DFT results

Pd5Sb2Te2 [C2/m]; DFT-r2SCAN; electric field gradient V_zz at Sb: 6.04 ×10²¹ V/m²; (V_xx − V_yy)/V_zz at the Sb site: 0.40; abs(C_Q) for Sb: 79.3 MHz; Sb NQR frequency ν_NQR (highest line): 23.1 MHz; electric field gradient V_zz at Te: -11.8 ×10²¹ V/m²; (V_xx − V_yy)/V_zz at the Te site: 0.70
Y2ZrRh2 [Immm]; DFT-r2SCAN; stiffness matrix element C44: 23.7 GPa; stiffness matrix element C55: 38.8 GPa; stiffness matrix element C66: 33.8 GPa
C20H16O2 [P-1]; r2SCAN + SOC; hole-band spin splitting: 0.00 meV; linear-in-k valence-band spin-splitting parameter: 0.00 eV Å; spin splitting of the conduction band: 0.00 meV; spin-splitting parameter α of the conduction band: 0.00 eV Å
Y2IrIn [P4/mmm]; DFT-r2SCAN; resistivity–mean free path product along the worst axis: 24.9 ×10⁻¹⁶ Ω m²